| formula | space group | case | method | average volume per atom [Å³/atom] |
|---|---|---|---|---|
| W2ReO9 | Cmmm | +0.75% uniaxial strain along [100] | LDA | 13.3 |